Computed values

The neutral point defect Va_Ga (site 1 of 3) in tetragonal Ba2AgGa4Ge3 in P-4m2 (periodic cell with 30 atoms) was studied in r2SCAN, where its density of states N(E) averaged over approximately E_F ± 0.4 eV equals 0.314 states/eV per atom. The (100) surface of Ga2STe2 in Imm2 (6.2 Å film) was studied in HSEsol+SOC, where its calculated band gap equals 2.2 eV. The point defect P_O (site 1 of 4) in monoclinic CaGa4O7 in C2/c (sublattice concentration 1/14) was studied in AM05 (remark: doubtful: the k-mesh, or the interpolation on it, may be too coarse), where its total spin magnetic moment of the cell equals 0.499 μ_B and its largest local magnetic moment (spin contribution) equals 0.149 μ_B. Within r2SCAN, the point defect As_P (site 1 of 2) in rhombohedral BaGe7P12 in R-3 (sublattice concentration 1/24) is found to have a substitution energy of 0.1 eV. Within LDA, the (010) face of monoclinic CaAl2O4 in P2_1/m (5.7 Å thick film) is found to have a calculated band gap of 4.0 eV. The point defect Al_Si (10-fold site) in orthorhombic Y5Si3 in Fmmm (sublattice concentration 1/12) was studied in optB88-vdW (remark: doubtful: it includes the strain energy of another functional's geometry), where its substitution energy equals 0.7 eV. rhombohedral BaAgZn2 in R3m was studied in MGGAC, where its density of states N(E) averaged over approximately E_F ± 0.2 eV equals 0.578 states/eV per atom and its ⟨v_F⟩ equals 5.517 10⁵ m/s. The (100) face of orthorhombic BaSrSi in Pnma (4.2 Å thick film) was studied in LDA, where its electron affinity (EA) equals 0.9 eV. Within v2-sregTM, the point defect Fe_Cu in monoclinic Ca3Cu2Al7 in C2/m (sublattice concentration 1/6) is found to have a density of states N(E) averaged over approximately E_F ± 0.4 eV of 0.438 states/eV per atom, a spin polarisation of the electronic states near the Fermi level of -9.37 %, a total spin magnetic moment of the cell of 2.201 μ_B and a largest local magnetic moment (spin contribution) of 2.081 μ_B. Within LDA, the point defect Se_S (site 1 of 4) in trigonal Zr2TiVS8 in P-3m1 (sublattice concentration 1/24) is found to have a calculated energy gap between occupied and unoccupied states of 0.000 eV. Within r2SCAN+rVV10, the (11-20) face of trigonal K2MgCoH6 in P-3m1 (5.7 Å thick film) is found to have a WF of 2.6 eV. Within N12, orthorhombic ScPtPdNi in Pmmm is found to have a density of states N(E) averaged over approximately E_F ± 0.4 eV of 0.911 states/eV per atom, a spin polarisation of the electronic states near the Fermi level of -9.96 % and a largest local magnetic moment (spin contribution) of 0.149 μ_B.